First-principles data

Mg₂InGa₈ in P4/mmm, #123 was studied in DFT-r2SCAN, where its electronic density of states at the Fermi level N(EF) equals 0.33 per eV per atom.